Simulation summary

Compound & Space group & Case & Method & Result & lab value \\
\hline
O$_6$PbPtW & P312, no. 149 & - & PET-OMAD-S (machine-learned potential) & lowest zone-center optical phonon frequency (negative if imaginary) 52.27 cm-1 & - \\
CrW2CN2 & C2 & at 5 GPa & r²SCAN & lowest zone-center optical phonon frequency (negative if imaginary) 176.8 cm-1 & - \\
chalcopyrite-type GeP$_2$Zn & - & - & HSE06 & ΔE$_f$ -0.28 eV per atom & formation enthalpy -96.7 kJ/mol \\
Hf3TiO8 & Immm & on the lattice of Hf3SiO8 & r²SCAN & calculated VBM–CBM gap 3.27 eV & - \\
PtS$_6$SnZr & P3m1, no. 156 & - & optB88-vdW & electron band mass 0.54 m_e & - \\
TeTi$_3$ & Pm$\bar{3}$m, no. 221 & - & PBEsol & ΔE$_f$ -0.35 eV per atom & - \\
Co$_2$NiPt & P4/mmm, no. 123 & - & r2SCAN+SOC & average DOS within approximately ±0.2 eV of the Fermi level 0.742 states/eV per atom; max. atomic spin moment m$_s$ 2.057 Bohr magnetons; largest single-atom μ$_{orb}$ (magnitude) 0.088 Bohr magnetons & - \\
LaSiZn & I$\bar{4}$m2, no. 119 & lattice fixed to that of LaAuSi & HSE06 & average DOS within approximately ±0.2 eV of the Fermi level 0.502 states/eV per atom & - \\
K$_6$O$_2$S & P$\bar{3}$1m, no. 162 & at 6 GPa & r²SCAN & atomic volume 22.7 A^3/atom & - \\
LaAu2AgZn2 & P-3m1 & - & r²SCAN & atomic volume 20.1 A^3/atom & - \\
AsBi$_2$Sb$_5$Ti$_4$ & Amm2, no. 38 & - & HSEsol & average DOS within approximately ±0.4 eV of the Fermi level 0.262 states/eV per atom & - \\
AsB$_3$PSb & Cm, no. 8 & - & RPA@r2SCAN & excess enthalpy over a mechanical mixture of Imm2 B$_3$As$_2$Sb and Imm2 B$_3$P$_2$Sb 3.601 meV per atom & - \\